Zn6Se5Te (P31m), (10-10) surface plane, 6.0 Å film / PBEsol+D3 / valence band maximum below the vacuum level 5.8 eV
Au-Cu-In-Sn compound Au2Cu3InSn6 (P-3m1), (10-10) surface plane, 3.7 Å film / r2SCAN meta-GGA / mean distance to the closest neighbouring atom 2.648 angstrom / film thickness (nucleus to nucleus) 2.277 angstrom / shortest interatomic distance 2.621 angstrom
WSi2C3 (Imm2), (100) surface plane, 9.1 Å film / DFT (PBEsol) / D(E) averaged from about 0.2 eV below to about 0.2 eV above EF 0.309 states/eV per atom
Rb2CaCl2I2 (I4/mmm) / r2SCAN meta-GGA / cell parameter a 5.379 angstrom / c 18.59 angstrom
lithium metasilicate (Cmc21), (110) surface plane, 4.7 Å film / r2SCAN meta-GGA / specific surface energy 1.1 J/m²
B3NPAs (Cm), (010) surface plane, 8.9 Å film / optB88-vdW (remark: doubtful: it includes the strain energy of another functional's geometry) / specific surface energy -0.1 J/m²
molybdenum dioxide (Fm-3m), (110) surface plane, 8.7 Å film / DFT (PBEsol) (remark: doubtful: two programs disagree under PBEsol) / largest local spin magnetic moment μ_spin 1.366 Bohr magnetons
FrAgGeF6 (P312), neutral Ag self-interstitial, 27-atom cell / DFT (PBEsol) / cell spin magnetic moment 0.926 Bohr magnetons / largest local spin magnetic moment μ_spin 0.244 Bohr magnetons